Calculated properties

rev-vdW-DF2 gives the reaction RuCl2(CO)3* → RuCl2(CO)2* + CO* on Ru(0001) precovered with 15.7 Zn per nm² (1.02 nm² cell) (remark: this method missed its lab check on clean surfaces' barriers) an energy of the transition state relative to the gas-phase reactant of -1.05 eV and an energy of the transition state less that on the clean surface, both relative to the gas of 3.59 eV. optB88-vdW//rev-vdW-DF2 predicts that the elementary step HCOOH* → HCOO* + H* on PF3-covered Rh(111) with 3.0 preadsorbed PF3 per nm² (1.01 nm² cell) (remark: the same calculation in rev-vdW-DF2 missed its lab check on clean surfaces' barriers; any barrier to entering the layer is left out) has an energy of the transition state relative to the gas-phase reactant of -0.42 eV. r²SCAN+rVV10//rev-vdW-DF2 predicts that the elementary step MoO2Cl2* → MoOCl2* + O* on CO-covered Mo(110) with 7.1 preadsorbed CO per nm² (1.12 nm² cell) (remark: the same calculation in rev-vdW-DF2 missed its lab check on clean surfaces' barriers) has an energy of the transition state relative to the gas-phase reactant of -3.86 eV and an energy of the transition state less that on the clean surface, both relative to the gas of 1.35 eV.